Compound	Symmetry	Case	Theory	Remark	Result
Mg2Ge2As3P	C2	-	r2SCANh	-	atomic volume 23.8 Å³/atom
Hf5Ga2C3	R-3m	-	isotropic Eliashberg theory in r2SCAN	-	superconducting transition temperature from isotropic Eliashberg theory 0.0 K
LiIr intermetallic	P-6m2	-	the bands' velocities (r2SCAN, with PBEsol's spin-orbit correction)	-	plasma frequency ωp (r²SCAN, with any spin-orbit correction) 5.60 eV
MnOs intermetallic	Pmma	(001)-oriented surface	r²SCAN	-	work function 4.40 eV
Zn2SiSe4	I-4	temperature: 300	r2SCAN+rVV10	-	c-axis phonon thermal conductivity κph at room temperature (Boltzmann transport equation, r²SCAN meta-GGA) 6.31 W/m·K
SrLaMgTaO6	Pc	-	r2SCAN+rVV10	-	density ρ 6.97 g/cm^3; energy relative to competing phases -11 meV/atom; cohesive energy (E_coh) 6.81 eV/atom
calcium copper oxide Ca3Cu2O5	Immm	-	Boltzmann equation in r2SCAN+U	without scattering by spins	lattice thermal conductivity anisotropy κ_max/κ_min at room temperature (r2SCAN+U, BTE) 1.44; lowest directional κL at room temperature (r2SCAN+U, phonon BTE) 6.01 W/m·K; mean phonon thermal conductivity κph at room temperature calculated using r2SCAN with a Hubbard U correction 7.38 W/m·K
Y4P3S	R-3m	-	r2SCAN+rVV10, from the optical spectrum	-	Drude plasma frequency 4.07 eV
Zr5Al4 intermetallic	P63/mcm	-	r2SCAN, for the best-conducting or the mean polarisation	above a zero of ε1 at 1.30 eV that is too damped to count	lowest plasmon energy for the most conductive or the average polarisation 16.07 eV
Hf3ZrN	Cm	(11-1) surface	r²SCAN	-	E_surf 2.11 J/m^2
Y2O2Se	P-3m1	-	r²SCAN	-	bulk modulus K 118 GPa
potassium cadmium arsenide K4CdAs2	R-3m	-	HISS	-	computed Eg (HISS) 1.43 eV; computed Eg^dir − Eg (HISS) 0.08 eV